a single gas-phase pair of neutral Zr and Re atoms (lowest electronic state found, positive if the Re end is positive) was studied in scalar-relativistic r2SCAN, where its dipole moment μ at an interatomic distance of 1.4 Å equals -3.79 D, its dipole moment μ at an interatomic distance of 1.5 Å equals -3.77 D, its dipole moment μ at an interatomic distance of 1.6 Å equals -3.74 D, its dipole moment μ at an interatomic distance of 1.8 Å equals -3.79 D and its dipole moment μ at an interatomic distance of 2 Å equals -3.43 D.

Within CCSD(T)//ωB97X-D3(BJ), the gas-phase dissociative electron attachment e⁻ + BMeBr2 → BMeBr⁻ + Br (remark: not checked against measurements) is found to have a thermochemical threshold E_th(0 K) of 3.46 eV.